{"compound": "gaseous 1-ethylcyclopentadiene (EtCpH)", "system": "C atom (bonded to H and 2 C; C-C 1.35 to 1.46 Å; the higher in binding energy of 2 such), isolated molecule", "method": "RPBE ΔSCF on r2SCAN+rVV10 geometries", "C 1s binding energy (referenced to the vacuum level, calibrated to one measured line) [eV]": 290.00, "C 1s chemical shift referenced to the carbon atom bonded to 4 H in the free CH₄ molecule [eV]": -0.84}
{"compound": "clean, distorted cubic TaN(100) surface", "system": "C atom (in C3H10NSi; bonded to 3 H and Si, and to Ta of the surface) of reacted SiMe3(NHSiMe3) (split into C3H10NSi (on Ta) and C3H9Si (on Ta)), areal coverage of 0.65 per square nanometer", "method": "r2SCAN ΔSCF on r2SCAN+rVV10 geometries", "remark": "its lab check passed, but had no case like this; the thin slab distorts; the surface is metastable, as it has a lower form; the slab is probably too thin, so it may be 0.4 eV off; other products may be lower", "Fermi-referenced C 1s XPS binding energy calibrated to a single measured peak [eV]": 284.92}
{"compound": "non-crystalline SiO₂ carrying 4.1 OH per nm² of surface", "system": "C atom (in a molecule with no bond to the surface; bonded to 3 H and C) of intact adsorbed acetic acid, areal coverage of 0.69 per square nanometer", "method": "HSE06 ΔSCF on r2SCAN+rVV10 geometries", "remark": "its lab check passed, but had no case like this; one small patch, and a learned potential made the glass; the surface is metastable, as it has a lower form", "C 1s binding energy (referenced to the vacuum level of the adsorbate-free surface, calibrated to one measured line) [eV]": 291.19}
{"compound": "gaseous triethylborane (BEt3)", "system": "C atom (bonded to 2 H, C and B; one of 3 alike), molecule in vacuo", "method": "r2SCAN ΔSCF on r2SCAN+rVV10 geometries", "C 1s binding energy (referenced to the vacuum level, calibrated to one measured line) [eV]": 289.77, "C 1s chemical shift referenced to the carbon atom bonded to 4 H in the free CH₄ molecule [eV]": -1.07, "initial-state C 1s chemical shift referenced to C bonded to 4 H atoms in the free CH₄ molecule [eV]": -0.18, "C 1s core-level shift minus its initial-state part, relative to C bonded to 4 H in gas-phase CH₄ [eV]": -0.89}
{"compound": "amorphous HfO2 with 6.7 OH per nm²", "system": "C atom (in C8H25HfN4; bonded to 3 H and N; one of 8 alike) of reacted Hf(NMe2)4 (turned into C8H25HfN4 (with H from the slab, on Hf and O)), coverage 0.84 per nm²", "method": "HSE06 ΔSCF on r2SCAN+rVV10 geometries", "remark": "its lab check passed, but had no case like this; one small patch, and a learned potential made the glass; other products may be lower", "C 1s binding energy (referenced to the vacuum level of the adsorbate-free surface, calibrated to one measured line) [eV]": 290.36}
{"compound": "gaseous dichlorobis(cyclopentadienyl)hafnium (HfCp2Cl2)", "system": "C atom (bonded to H, 2 C and Hf; one of 10 alike), molecule in vacuo", "method": "PBEsol ΔSCF on r2SCAN+rVV10 geometries", "remark": "its lab check passed, but lacked some of these elements", "C 1s binding energy (referenced to the vacuum level, calibrated to one measured line) [eV]": 290.62, "C 1s chemical shift referenced to the carbon atom bonded to 4 H in the free CH₄ molecule [eV]": -0.22}
{"compound": "Ir(111), with a quarter layer of O in fcc hollows (2×2)", "system": "C atom (bonded to 3 H and Si; one of 3 alike) of intact adsorbed SiHMe3, coverage 0.98 per nm²", "method": "RPBE ΔSCF on r2SCAN+rVV10 geometries", "remark": "its lab check passed, but had no case like this; at best metastable, as a reacted form is lower", "Fermi-referenced C 1s XPS binding energy calibrated to a single measured peak [eV]": 283.91}
{"compound": "bare Co(0001) surface", "system": "C atom (in C2H5; bonded to 2 H and C, and to 3 Co of the surface) of reacted EtI (split into C2H5 (on Co) and I (on Co)), areal coverage of 1.19 per square nanometer", "method": "r2SCAN ΔSCF on r2SCAN+rVV10 geometries", "remark": "its lab check passed, but had no case like this; other products may be lower", "Fermi-referenced C 1s XPS binding energy calibrated to a single measured peak [eV]": 284.10}
{"compound": "Si₀.₅Ge₀.₅(100)-(2×1):H with one H per dimer atom", "system": "C atom (in CH3O2; bonded to 2 H and 2 O) of reacted HCOOH (turned into CH3O2 (with H from the slab, on Si)), areal coverage of 0.82 per square nanometer", "method": "r2SCAN ΔSCF on r2SCAN+rVV10 geometries", "remark": "one random arrangement of the alloy; other products may be lower", "C 1s binding energy (referenced to the vacuum level of the adsorbate-free surface, calibrated to one measured line) [eV]": 292.51}
{"compound": "bare, unpassivated (110) RuAl", "system": "C atom (bonded to 2 H, O and C; one of 4 alike) of intact adsorbed Si(OEt)4, areal coverage of 1.00 per square nanometer", "method": "RPBE ΔSCF on r2SCAN+rVV10 geometries", "remark": "its lab check passed, but had no case like this; at best metastable, as a reacted form is lower", "Fermi-referenced C 1s XPS binding energy calibrated to a single measured peak [eV]": 286.08}
{"compound": "OH-terminated m-ZrO₂(1̄11) (4.5 bridging OH nm⁻²)", "system": "C atom (in C9H17N2O3Zr; bonded to H, 2 C and Zr; C-C 1.39 to 1.41 Å, C-Zr 2.55 Å) of the adsorbed product of the step O-Zr(C5H5)(NMe2)2* + O3 → O-Zr(NMe2)2(C5H5O3)* (earlier: ZrCp(NMe2)3 binds at O-H and loses NMe2 as HNMe2), areal coverage of 0.75 per square nanometer", "method": "HSE06 ΔSCF on r2SCAN+rVV10 geometries", "remark": "its lab check passed, but had no case like this; the product may have lower forms", "C 1s binding energy (referenced to the vacuum level of the adsorbate-free surface, calibrated to one measured line) [eV]": 289.94}
{"compound": "bare Cu(111) surface", "system": "C atom (bonded to H, C and N; 3.0 Å above the adsorbate-free surface's top heavy atom) of intact adsorbed imidazole, areal coverage of 1.14 per square nanometer", "method": "r2SCAN ΔSCF on r2SCAN+rVV10 geometries", "remark": "its lab check passed, but had no case like this; the hole is probably overscreened in this small cell", "Fermi-referenced C 1s XPS binding energy calibrated to a single measured peak [eV]": 285.84}
{"compound": "gaseous bis(ethylcyclopentadienyl)magnesium (Mg(EtCp)2)", "system": "C atom (bonded to 2 H and 2 C; one of 2 alike), molecule in vacuo", "method": "RPBE ΔSCF on r2SCAN+rVV10 geometries", "remark": "its lab check passed, but lacked some of these elements", "C 1s binding energy (referenced to the vacuum level, calibrated to one measured line) [eV]": 290.46, "C 1s chemical shift referenced to the carbon atom bonded to 4 H in the free CH₄ molecule [eV]": -0.38}
{"compound": "gaseous tetraethoxysilane (Si(OEt)4)", "system": "C atom (bonded to 2 H, O and C; one of 4 alike), molecule in vacuo", "method": "RPBE ΔSCF on r2SCAN+rVV10 geometries", "C 1s binding energy (referenced to the vacuum level, calibrated to one measured line) [eV]": 291.88, "C 1s chemical shift referenced to the carbon atom bonded to 4 H in the free CH₄ molecule [eV]": 1.04}
{"compound": "bare, unpassivated (100) TiN", "system": "C atom (bonded to 3 H and N; one of 8 alike) of intact adsorbed Zr(NMe2)4, areal coverage of 0.86 per square nanometer", "method": "r2SCAN ΔSCF on r2SCAN+rVV10 geometries", "remark": "its lab check passed, but had no case like this; the hole is probably overscreened in this small cell", "Fermi-referenced C 1s XPS binding energy calibrated to a single measured peak [eV]": 286.66}
{"compound": "bare Mo(110) surface", "system": "C atom (in C2H6N; bonded to 3 H and N; one of 4 alike) of reacted Sn(NMe2)4 (split into C4H12N2Sn (on Mo) and 2 × C2H6N (on Mo)), areal coverage of 0.89 per square nanometer", "method": "PBEsol ΔSCF on r2SCAN+rVV10 geometries", "remark": "its lab check passed, but had no case like this; other products may be lower", "Fermi-referenced C 1s XPS binding energy calibrated to a single measured peak [eV]": 285.36}
{"compound": "bare Ru(0001) surface", "system": "C atom (bonded to 2 H and 2 C; one of 2 alike) of intact adsorbed trimethyl(pyrrolidino)silane, areal coverage of 0.99 per square nanometer", "method": "PBEsol ΔSCF on r2SCAN+rVV10 geometries", "remark": "its lab check passed, but had no case like this; the hole is probably overscreened in this small cell", "Fermi-referenced C 1s XPS binding energy calibrated to a single measured peak [eV]": 285.27}
{"compound": "bare Al(111) surface", "system": "C atom (in C2H6Ga; bonded to 3 H and Ga; one of 2 alike) of reacted GaMe3 (split into C2H6Ga (on Al) and CH3 (on Al)), areal coverage of 0.91 per square nanometer", "method": "RPBE ΔSCF on r2SCAN+rVV10 geometries", "remark": "its lab check passed, but had no case like this; other products may be lower", "Fermi-referenced C 1s XPS binding energy calibrated to a single measured peak [eV]": 283.48}
{"compound": "gaseous (1,5-cyclooctadiene)dimethylplatinum (PtMe2(cod))", "system": "C atom (bonded to 3 H and Pt; one of 2 alike), molecule in vacuo", "method": "r2SCAN ΔSCF on r2SCAN+rVV10 geometries", "remark": "its lab check passed, but lacked some of these elements", "C 1s binding energy (referenced to the vacuum level, calibrated to one measured line) [eV]": 288.77, "C 1s chemical shift referenced to the carbon atom bonded to 4 H in the free CH₄ molecule [eV]": -2.07, "initial-state C 1s chemical shift referenced to C bonded to 4 H atoms in the free CH₄ molecule [eV]": -0.50, "C 1s core-level shift minus its initial-state part, relative to C bonded to 4 H in gas-phase CH₄ [eV]": -1.57}
{"compound": "Si(100)-(2×1), with one H on each dimer atom", "system": "C atom (in COS; bonded to O and S, and to Si of the surface) of reacted COS (inserted into a surface Si-Si bond), coverage 0.85 per nm²", "method": "HSE06 ΔSCF on r2SCAN+rVV10 geometries", "remark": "its lab check passed, but had no case like this; other products may be lower; less sure, as electrons probably drifted into a level that the hole pulls down", "C 1s binding energy (referenced to the vacuum level of the adsorbate-free surface, calibrated to one measured line) [eV]": 291.44}
{"compound": "gaseous diisopropyltellurium (Te(iPr)2)", "system": "C atom (bonded to H, 2 C and Te; one of 2 alike), molecule in vacuo", "method": "RPBE ΔSCF on r2SCAN+rVV10 geometries", "remark": "its lab check passed, but lacked some of these elements", "C 1s binding energy (referenced to the vacuum level, calibrated to one measured line) [eV]": 290.39, "C 1s chemical shift referenced to the carbon atom bonded to 4 H in the free CH₄ molecule [eV]": -0.45}
{"compound": "bare, unpassivated (101̄0) GaN", "system": "C atom (in C2H5S; bonded to 3 H and C) of reacted EtSH (split into C2H5S (on Ga) and H (on N)), areal coverage of 1.01 per square nanometer", "method": "HSE06 ΔSCF on r2SCAN+rVV10 geometries", "remark": "its lab check passed, but had no case like this; other products may be lower", "C 1s binding energy (referenced to the vacuum level of the adsorbate-free surface, calibrated to one measured line) [eV]": 289.55}
{"compound": "TiO₂(001) (anatase, hydroxylated, terminal OH at 4.7 nm⁻²)", "system": "C atom (bonded to 3 H and C; 2.1 Å above the adsorbate-free surface's top heavy atom) of intact adsorbed iPrOH, areal coverage of 0.78 per square nanometer", "method": "r2SCAN ΔSCF on r2SCAN+rVV10 geometries", "remark": "the real surface's full reconstruction is left out", "C 1s binding energy (referenced to the vacuum level of the adsorbate-free surface, calibrated to one measured line) [eV]": 290.68}
{"compound": "non-crystalline Al₂O₃ carrying 7.2 OH per nm² of surface", "system": "C atom (bonded to H, C and N; one of 2 alike) of intact adsorbed 1,3-dimethylimidazol-2-ylidene, areal coverage of 0.90 per square nanometer", "method": "PBEsol ΔSCF on r2SCAN+rVV10 geometries", "remark": "one small patch, and a learned potential made the glass; the surface is metastable, as it has a lower form", "C 1s binding energy (referenced to the vacuum level of the adsorbate-free surface, calibrated to one measured line) [eV]": 291.64}